Calculated properties

| compound | symmetry | theory | remark | result | observed |
|---|---|---|---|---|---|
| SrCdSbF | P4/nmm | RPBE | - | isotropic shear modulus μ (Hill approximation) 17.83 GPa; E_Hill 46.43 GPa; elastic stiffness constant C11 83.73 GPa; elastic stiffness constant C12 21.20 GPa; elastic stiffness constant C13 25.86 GPa | - |
| Ta2MoCN2 | Amm2 | SevenNet-l3i5 (machine-learned potential) | - | isotropic shear modulus μ (Hill approximation) 73.51 GPa; E_Hill 205.3 GPa; polycrystalline Poisson's ratio ν (Hill average) 0.397; polycrystalline longitudinal elastic wave velocity v_l 5.984 km s⁻¹; isotropic aggregate V_S 2.477 km s⁻¹; Debye temperature from elastic wave velocities 369.7 K | - |
| ordered Si1.5Ge1.5N4 | R-3m | PET-OMAD-S (machine-learned potential) | - | isotropic shear modulus μ (Hill approximation) 207.8 GPa; E_Hill 495.5 GPa; max. Γ phonon freq. (computed cell) 900.2 1/cm; formation energy referenced to the Fd-3m phases of Si3N4 and Ge3N4 -26.05 meV per atom; polycrystalline Poisson's ratio ν (Hill average) 0.193; empirically predicted hardness H_V 31.37 GPa | - |
| SrBi2O6 | P-31m | SevenNet-l3i5 (machine-learned potential) | - | isotropic shear modulus μ (Hill approximation) 30.97 GPa; E_Hill 80.58 GPa; elastic stiffness constant C11 143.6 GPa; elastic stiffness constant C12 72.84 GPa; elastic stiffness constant C13 38.67 GPa; elastic stiffness constant C33 72.69 GPa | - |
| Cs2NbSbO6 | Fm-3m | DFT (PBEsol) | - | isotropic shear modulus μ (Hill approximation) 114.9 GPa; E_Hill 278.7 GPa; max. Γ phonon freq. (computed cell) 701.0 1/cm; polycrystalline Poisson's ratio ν (Hill average) 0.213; polycrystalline longitudinal elastic wave velocity v_l 6.742 km s⁻¹; isotropic aggregate V_S 4.071 km s⁻¹ | - |
| Ba3Pb2Ge7 | C2/m | PET-OMAD-S (machine-learned potential) | - | isotropic shear modulus μ (Hill approximation) 18.85 GPa; E_Hill 48.53 GPa; max. Γ phonon freq. (computed cell) 197.2 1/cm; polycrystalline Poisson's ratio ν (Hill average) 0.287; polycrystalline longitudinal elastic wave velocity v_l 3.006 km s⁻¹; isotropic aggregate V_S 1.643 km s⁻¹ | - |
| InGaAlAs3 | P3m1 | MACE-MPA-0+D3(BJ) (machine-learned potential) | - | isotropic shear modulus μ (Hill approximation) 27.45 GPa; E_Hill 72.52 GPa; elastic stiffness constant C11 114.9 GPa; elastic stiffness constant C12 49.15 GPa; elastic stiffness constant C13 38.46 GPa; elastic stiffness constant C33 125.8 GPa | - |
| Zn2InGa3O8 | Cm | MACE-MPA-0+D3(BJ) (machine-learned potential) | - | isotropic shear modulus μ (Hill approximation) 54.82 GPa; E_Hill 147.9 GPa; max. Γ phonon freq. (computed cell) 660.1 1/cm | - |
| vacancy-ordered double perovskite rubidium hexaiodoplatinate | - | DFT (PBEsol) | - | isotropic shear modulus μ (Hill approximation) 5.71 GPa; E_Hill 14.91 GPa; elastic stiffness constant C11 17.54 GPa; elastic stiffness constant C12 10.36 GPa; elastic stiffness constant C44 7.79 GPa; polycrystalline Poisson's ratio ν (Hill average) 0.305 | - |
| TaNb2Ru9 | P-3m1 | MACE-MPA-0 (machine-learned potential) | - | isotropic shear modulus μ (Hill approximation) 105.4 GPa; E_Hill 277.7 GPa; elastic stiffness constant C11 412.0 GPa; elastic stiffness constant C12 184.4 GPa; elastic stiffness constant C13 165.6 GPa; elastic stiffness constant C33 431.3 GPa | - |
| CsK2RbI2Br2 | I-4m2 | DFT (PBE) | - | isotropic shear modulus μ (Hill approximation) 5.24 GPa; E_Hill 13.46 GPa; max. Γ phonon freq. (computed cell) 116.2 1/cm; formation energy referenced to the I4/mmm phases of CsRb3I2Br2 and CsK3I2Br2 -1.438 meV per atom; polycrystalline Poisson's ratio ν (Hill average) 0.285; polycrystalline longitudinal elastic wave velocity v_l 2.380 km s⁻¹ | - |
| Li2Ga2Se3S | Cm | DFT (PBEsol) | doubtful | isotropic shear modulus μ (Hill approximation) 13.13 GPa; E_Hill 35.46 GPa; polycrystalline Poisson's ratio ν (Hill average) 0.350; polycrystalline longitudinal elastic wave velocity v_l 3.798 km s⁻¹; isotropic aggregate V_S 1.824 km s⁻¹; Debye temperature from elastic wave velocities 217.2 K | - |
| Hf3Zr3SiC2N3 | Cm | PET-OMAD-S (machine-learned potential) | - | isotropic shear modulus μ (Hill approximation) 118.3 GPa; E_Hill 297.0 GPa; polycrystalline Poisson's ratio ν (Hill average) 0.256; polycrystalline longitudinal elastic wave velocity v_l 6.145 km s⁻¹; isotropic aggregate V_S 3.522 km s⁻¹; Debye temperature from elastic wave velocities 494.0 K | - |
| In4AlP2As3 | I-4m2 | PET-MAD-S 1.6 (machine-learned potential) | - | isotropic shear modulus μ (Hill approximation) 29.41 GPa; E_Hill 76.23 GPa; elastic stiffness constant C11 108.0 GPa; elastic stiffness constant C12 28.81 GPa; elastic stiffness constant C13 49.83 GPa; elastic stiffness constant C33 88.02 GPa | - |
| KAgO2 | P2_1/c | MACE-MPA-0 (machine-learned potential) | - | isotropic shear modulus μ (Hill approximation) 21.48 GPa; E_Hill 56.54 GPa; polycrystalline Poisson's ratio ν (Hill average) 0.316; polycrystalline longitudinal elastic wave velocity v_l 4.201 km s⁻¹; isotropic aggregate V_S 2.179 km s⁻¹; Debye temperature from elastic wave velocities 285.7 K | - |
| LaYO2I2 | Imma | r2SCAN+D3(BJ) | - | isotropic shear modulus μ (Hill approximation) 22.61 GPa; E_Hill 55.20 GPa; max. Γ phonon freq. (computed cell) 555.3 1/cm; formation energy referenced to the P4/nmm phases of LaOI and YOI 12.12 meV per atom; polycrystalline Poisson's ratio ν (Hill average) 0.221 | - |
| AgBiS | Pnma | PET-OMat-S (machine-learned potential) | - | isotropic shear modulus μ (Hill approximation) 6.75 GPa; E_Hill 18.96 GPa; polycrystalline Poisson's ratio ν (Hill average) 0.404; polycrystalline longitudinal elastic wave velocity v_l 2.512 km s⁻¹; isotropic aggregate V_S 1.007 km s⁻¹; Debye temperature from elastic wave velocities 110.5 K | - |
| W2VMoSi8 | P-1 | PET-OMAD-S (machine-learned potential) | - | isotropic shear modulus μ (Hill approximation) 159.3 GPa; E_Hill 378.4 GPa; max. Γ phonon freq. (computed cell) 425.5 1/cm; formation energy referenced to the C2/m phases of WMoSi4 and WVSi4 -1.248 meV per atom | - |
| TiCrSb2 | P-3m1 | PET-OMat-S (machine-learned potential) | - | isotropic shear modulus μ (Hill approximation) 41.27 GPa; E_Hill 105.1 GPa; elastic stiffness constant C11 122.9 GPa; elastic stiffness constant C12 59.78 GPa; elastic stiffness constant C13 63.72 GPa; elastic stiffness constant C33 86.21 GPa | - |
| In5Ga2AlP8 | Pm | PET-OMAD-S (machine-learned potential) | - | isotropic shear modulus μ (Hill approximation) 33.09 GPa; E_Hill 85.65 GPa | - |
| WMoS2Se2 | Pm | PET-MAD-S 1.6+D3(BJ) (machine-learned potential) | - | isotropic shear modulus μ (Hill approximation) 35.42 GPa; E_Hill 86.54 GPa; polycrystalline Poisson's ratio ν (Hill average) 0.222 | - |
| B6N3As2P | P31m | DFT (PBE) | - | isotropic shear modulus μ (Hill approximation) 133.5 GPa; E_Hill 324.9 GPa; max. Γ phonon freq. (computed cell) 945.2 1/cm; polycrystalline Poisson's ratio ν (Hill average) 0.217; empirically predicted hardness H_V 20.16 GPa; polycrystalline longitudinal elastic wave velocity v_l 9.403 km s⁻¹ | - |
| Au5CuSn6 | C2/m | MACE-MPA-0 (machine-learned potential) | - | isotropic shear modulus μ (Hill approximation) 16.60 GPa; E_Hill 46.30 GPa; polycrystalline Poisson's ratio ν (Hill average) 0.395; polycrystalline longitudinal elastic wave velocity v_l 3.008 km s⁻¹; isotropic aggregate V_S 1.256 km s⁻¹; Debye temperature from elastic wave velocities 148.4 K | - |
| HfNbMo2Co4Si4 | Pm | SevenNet-l3i5 (machine-learned potential) | - | isotropic shear modulus μ (Hill approximation) 76.17 GPa; E_Hill 203.9 GPa; max. Γ phonon freq. (computed cell) 417.3 1/cm; formation energy referenced to the Pmn21 phases of NbMoCo2Si2 and HfMoCo2Si2 -1.379 meV per atom; polycrystalline Poisson's ratio ν (Hill average) 0.339; polycrystalline longitudinal elastic wave velocity v_l 6.065 km s⁻¹ | - |
| CsRb3Au7Sn2 | R3m | PET-OMat-S (machine-learned potential) | - | isotropic shear modulus μ (Hill approximation) 10.24 GPa; E_Hill 27.86 GPa; max. Γ phonon freq. (computed cell) 171.1 1/cm; formation energy referenced to the R-3m phases of Cs4Au7Sn2 and Rb4Au7Sn2 1.194 meV per atom; polycrystalline Poisson's ratio ν (Hill average) 0.360; polycrystalline longitudinal elastic wave velocity v_l 2.425 km s⁻¹ | - |
| Ag3NbTe2S2 | Cmm2 | PET-OMAD-S (machine-learned potential) | - | isotropic shear modulus μ (Hill approximation) 12.89 GPa; E_Hill 33.26 GPa; max. Γ phonon freq. (computed cell) 388.2 1/cm; polycrystalline Poisson's ratio ν (Hill average) 0.290; polycrystalline longitudinal elastic wave velocity v_l 2.852 km s⁻¹; isotropic aggregate V_S 1.550 km s⁻¹ | - |
| Pb8SeS3Te4 | R-3m | MACE-MPA-0 (machine-learned potential) | - | isotropic shear modulus μ (Hill approximation) 21.57 GPa; E_Hill 55.18 GPa; elastic stiffness constant C11 68.71 GPa; elastic stiffness constant C12 23.82 GPa; elastic stiffness constant C13 32.34 GPa; elastic stiffness constant C33 60.32 GPa | - |
| Hf5C2N3 | I4/mmm | PET-MAD-S 1.6 (machine-learned potential) | - | isotropic shear modulus μ (Hill approximation) 160.4 GPa; E_Hill 387.8 GPa; elastic stiffness constant C11 419.8 GPa; elastic stiffness constant C12 175.7 GPa; elastic stiffness constant C13 74.24 GPa; elastic stiffness constant C33 511.6 GPa | - |
| ordered Al0.5In0.5P | P-4m2 | PET-OMat-S (machine-learned potential) | - | isotropic shear modulus μ (Hill approximation) 37.74 GPa; E_Hill 96.21 GPa; formation energy referenced to the F-43m phases of AlP and InP 10.60 meV per atom; polycrystalline Poisson's ratio ν (Hill average) 0.275; polycrystalline longitudinal elastic wave velocity v_l 5.800 km s⁻¹; isotropic aggregate V_S 3.233 km s⁻¹ | - |
| ScNbB2 | Pmn2_1 | PET-MAD-S 1.6 (machine-learned potential) | - | isotropic shear modulus μ (Hill approximation) 146.5 GPa; E_Hill 339.1 GPa | - |
| ordered FeGe0.5Si0.5 | P2_1 | MACE-MPA-0 (machine-learned potential) | - | isotropic shear modulus μ (Hill approximation) 103.4 GPa; E_Hill 253.8 GPa; polycrystalline Poisson's ratio ν (Hill average) 0.227; polycrystalline longitudinal elastic wave velocity v_l 6.240 km s⁻¹; isotropic aggregate V_S 3.708 km s⁻¹; Debye temperature from elastic wave velocities 538.1 K | - |
| ScAlO3 (scandium aluminate) | R32 | MACE-MPA-0 (machine-learned potential) | - | isotropic shear modulus μ (Hill approximation) 97.54 GPa; E_Hill 249.9 GPa; elastic stiffness constant C11 350.7 GPa; elastic stiffness constant C12 144.8 GPa; elastic stiffness constant C13 108.7 GPa; elastic stiffness constant C33 297.9 GPa | ScAlO3 (perovskite, Pnma): shear modulus = 140 GPa (isotropic aggregate) |